DFT results

[PBEsol ΔSCF on HSE06 geometries] (0001) GaN capped with Al2SiO5, N atom (bonded to 1 Si at 1.79 Å and 3 Ga at 1.98 to 2.03 Å; bonded to the added Si; 1.5 Å into the GaN from the interface at the Ga face (0001) of GaN) at a Ga dangling bond (backed by three N) with Si in place of the Ga (charge +1; spin moment 1 μB; 1.0 Å into the GaN from the interface at the Ga face (0001) of GaN) in a stack (remark: atoms' shifts narrowly missed their lab check; one small model of the interface): initial-state (IS) core-level shift ΔE_IS of N 1s, with the mean binding energy inside the defect-free GaN taken as zero = 0.98 eV, ΔE_B(N 1s), final-state component, referred to the average line inside the GaN in the defect-free structure = 0.06 eV
[r²SCAN ΔSCF on r²SCAN+rVV10 geometries] bare Si0.5Ge0.5(100), with buckled dimers (p(2×2)), N atom (in N2, which has no bond to the surface; bonded to N; one of 2 alike) of reacted N2O (split into N2 (with no bond to the surface) and O (on Si)), coverage 0.82 per nm² (remark: not checked against measurements; one random arrangement of the alloy; other products may be lower): ΔBE_initial(N 1s) vs N bonded to N in gas-phase N2O = 0.27 eV
[r²SCAN ΔSCF on r²SCAN+rVV10 geometries] clean NiSi(010) surface (indexed in Pnma with b as the shortest axis), N atom (bonded to 2 C and Ta; N-C 1.45 Å, N-Ta 1.94 Å; one of 2 alike) of intact adsorbed Ta(NMe2)5, at a coverage of 0.44/nm² (remark: not checked against measurements; the thin slab distorts; the surface is metastable, as it has a lower form; at best metastable, as a reacted form is lower): initial-state part of the N 1s shift (relative to N bonded to 2 C and Ta in gaseous Ta(NMe2)5, a mean over 5 such atoms, after adding the adsorbate-free surface's work function) = 2.91 eV
[r²SCAN ΔSCF on r²SCAN+rVV10 geometries] hydroxylated (0001) surface of hexagonal La2O3 with 10.0 OH groups per nm², N atom (in C9H17N2Zr; bonded to 2 C and Zr; accepting an H bond from O; one of 2 alike) of the adsorbed product of the step O-H* + ZrCp(NMe2)3 → O-Zr(C5H5)(NMe2)2* + HNMe2, at a coverage of 0.83/nm² (remark: not checked against measurements; one of several forms of this termination; the surface is metastable, as it has a lower form; the product may have lower forms): initial-state part of the N 1s shift (relative to N bonded to 2 C and Zr in gaseous ZrCp(NMe2)3, a mean over 3 such atoms) = -0.90 eV